First-principles data

tetragonal ordered GaP₀.₈Sb₀.₂ (space group I-4m2, #119) / DFT-HSE06 / calculated band gap: 1.5 eV
orthorhombic Mg₃Hf₃Ir₃InGa₂ (space group Imm2, #44) / DFT-r2SCAN (remark: doubtful) / hole mass (harmonic mean over directions): 0.559 m_e
L21 TaNi₂Ga / DFT-PBEsol (remark: without LO-TO splitting) / highest zone-center phonon frequency: 198 cm⁻¹
rhombohedral ZnSe (space group R3m, #160) / DFT-HSE06 / lowest optical phonon at the zone centre (negative if imaginary): 44.51 cm⁻¹